DFT results

We ran PET-OMAD-S (machine-learned potential) on Ta₄Re₃Ir in Pmmm and found that its bulk modulus is 277 GPa.
We ran MACE-MPA-0 (machine-learned potential) on Y2Pt2Pd4B in I4/mmm (remark: doubtful: the cell is unstable against strain in DFT) and found that its bulk modulus is 161 GPa.
Measurements on Fe3Al (Fm-3m) find a bulk modulus of 136 GPa (298 K, isothermal). We ran PBEsol on Fe3Al in Immm and found that its bulk modulus is 187 GPa.
When AgCu9 in Cmmm is calculated with SevenNet-0 (machine-learned potential), the bulk modulus is 135 GPa.
We ran PBEsol on K₅AuO₂Te in P4/mmm and found that its bulk modulus is 25 GPa.
We ran PET-MAD-S 1.6 (machine-learned potential) on ordered Sr₀.₅Ca₁.₅Zn in P4mm and found that its bulk modulus is 23 GPa.
We ran PET-OMat-S (machine-learned potential) on Ba2AuSb in Fm-3m and found that its bulk modulus is 30 GPa.
Experimentally, CuGe2P3 (E1, F-43m) has a bulk modulus of 86.7 GPa. We ran PBEsol on CuGe₂P₃ in Imm2 and found that its bulk modulus is 89 GPa.
When Fe₃PdNi₆ in P2₁/m is calculated with PET-OMat-S (machine-learned potential), the bulk modulus is 173 GPa.
We ran PBEsol on TiTaNbRh in F4̄3m and found that its bulk modulus is 205 GPa.
We ran PET-OMat-S+D3(BJ) (machine-learned potential) on KAuBr3 in C2/m and found that its bulk modulus is 16 GPa.
We ran rVV10 on Pd₂GeO₆ in C2/m and found that its bulk modulus is 79 GPa.
When Cu₃AlIn₂Se₆ in C2 is calculated with r2SCAN+D3(BJ), the bulk modulus is 30 GPa.
When LaLu₃Te₂SeS in Pm is calculated with r2SCAN, the bulk modulus is 74 GPa.
We ran PET-OMAD-S (machine-learned potential) on TiWMoAl in F4̄3m and found that its bulk modulus is 192 GPa.
We ran PBEsol on Zr₆AlAs₂ in P6̄2m and found that its bulk modulus is 127 GPa.
When CaLaPd₂As₂ in P3̄m1 is calculated with PBEsol, the bulk modulus is 86 GPa.
We ran rVV10 on Y2ScH3I6 in Cm and found that its bulk modulus is 30 GPa.
We ran MACE-MPA-0 (machine-learned potential) on HfZr2Rh2NiAl3 in Amm2 and found that its bulk modulus is 148 GPa.
We ran PBEsol on BaSrCu₂Ge₆ in Amm2 and found that its bulk modulus is 71 GPa.
When Al₃PAs₂ in Imm2 is calculated with PBEsol, the bulk modulus is 77 GPa.
When Co₃Zn₂Ge₂ in R3̄m is calculated with PBEsol, the bulk modulus is 165 GPa.
We ran SevenNet-0 (machine-learned potential) on La₃Te₂S in P3̄m1 and found that its bulk modulus is 59 GPa.
When Ti₆C₃S₂ in C2/m is calculated with MACE-MPA-0 (machine-learned potential), the bulk modulus is 142 GPa.